ωB97X-D3(BJ) run on gaseous [(MgF2)2]⁻, doublet, rearranged, anion of: magnesium difluoride dimer finished: energy of zero-point vibrations = 0.264 eV, smallest harmonic wavenumber = 137 cm⁻¹, max. harmonic vib. freq. = 700 cm⁻¹